Computed values

DLPNO-CCSD(T)/CBS//B3LYP-D4 plus ωB97M-V/SMD solvation predicts that the aqueous cleavage of the Si-Si bond of Si(OH)3-SiH2CH3 (a cluster model of carbon-doped silicon) by HF (microsolvated by 3 extra waters, 1 mol/L etchant, associative route) (remark: this method missed its lab check) has a ΔG of the reactant complex vs. separated reactants (25 °C) of 25.5 kJ mol⁻¹, a Gibbs energy of activation Δ‡G for TS1 measured from the isolated reactants (formation of the Si-F bond, 25 °C) of 64.8 kJ mol⁻¹, a Gibbs energy of the addition intermediate at 25 °C measured from the isolated reactants of 60.8 kJ mol⁻¹, a G_rel of TS2 (Si–Si scission + 3 H transfers, 25 °C, zero at isolated reactants) of 112.5 kJ mol⁻¹ and a G_rel of the product complex (25 °C, reference: infinitely separated reactants) of -118.2 kJ mol⁻¹.
r2SCAN+rVV10 predicts that a surface Ni atom (bonded to 4 Si, and to C and Co of the adsorbate; 0.1 Å above the adsorbate-free surface's top heavy atom) beside intact adsorbed CoCp(CO)2 on bare Pnma-NiSi(010) (shortest cell edge along b) (surface concentration Γ = 0.89 nm⁻²) (remark: the thin slab distorts; the surface is metastable, as it has a lower form; partly dissociated, with a bond stretched by over 18%) has a min. Ni-Si bond distance of 2.26 Å, a d_max(Ni–Si) of 2.33 Å, a surface–adsorbate Ni–C bond length of 2.07 Å and a surface–adsorbate Ni–Co bond length of 2.50 Å.
DFT-HSE06 predicts that interstitial H atom in the vicinity of the a-Al2O3/a-SiO2 interface (z = 2.6 Å into a-Al2O3 (z = 0 at interface 1), nearest bonded atoms 1 O at q = +1 and 2 Al at q = -1, ε_F = ε_VBM of a-Al2O3, μ set by molecular H2) (remark: one site in one model; includes a wider rearrangement of the stack; the H stays a proton, with its electrons on the stack's own atoms; not checked against measurements) has an E_form(q = 0) of 1.72 eV.
rev-vdW-DF2 gives the reaction MoO2(acac)2* + O* → MoO2(CH3C(O)CHC(CH2)O)(acac)* + OH* on Mo(321) (acac: acetylacetonate) (remark: the barrier may be far too high, as the path may not begin at the reactant's lowest pose) a ν_imag of the transition state (magnitude, slab frozen) of 1260 cm-1 and a net Bader charge of the adsorbate at the transition state of -4.56 e.